First-principles data

With DFT (r2SCAN), we obtain for the AlRbO2(110) surface (space group #122) (7.9 Å film) a specific surface energy of 1.27 J/m2.
With DFT-PBEsol, we obtain for the ZnMoZrHf(110) surface (space group #216) (7.0 Å film) a specific surface energy of 2.00 J/m2.